Calculated properties

We ran GGA-PBEsol on Ca/V co-substituted wurtzite AlN with cation-site fractions of 16.7% Ca and 8.33% V (cell relaxed to zero stress, single Al36Ca8V4N48 SQS, lowest-energy polarization inversion path found with no imposed uniformity, 48 f.u.) (remark: not checked against measurements) and found that its polarization switching barrier is 69.8 meV per formula unit.
When bond scission in a free Mo(CO)5(OH2) molecule to form Mo(CO)4(OH2) and CO is calculated with PBE0-D3(BJ)//ωB97X-D3(BJ) (remark: not checked against measurements), the dissociation energy at 0 K is 1.53 eV.
When Ru-substituting Mn at the [001] symmetric tilt Σ5 (310) grain boundary in CsCl-type RuAl (solute swapped for a Ru atom 1.7 Å from the plane of the boundary, one per 0.84 nm² of boundary area) is calculated with r²SCAN (remark: not checked against measurements), the E_seg relative to a substitutional site in bulk RuAl (negative if bound) is 0.24 eV.
When a 2 QL α-In2Se3 film (octahedral sides out, tetrahedral sides in) sheared from AcBbA BcCaB to AcBbA CaAbC stacking order (biaxial strain ε = +4%, site order: bottom to top, uppercase = anion) is calculated with LDA (remark: not checked against measurements), the cell parameter a (kept at the isolated-layer value, including the applied strain) is 4.141 Å, the change in the electrostatic potential jump, upper minus lower vacuum is -49.8 mV, the switchable 2D polarization (half the absolute change in out-of-plane dipole moment per unit area) is 0.220 pC/m, the ideal interlayer shear strength is 444 MPa, the 2D elastic tensor component C11 of one layer is 54.8 N/m and the 2D elastic tensor component C12 of one layer is 19.8 N/m.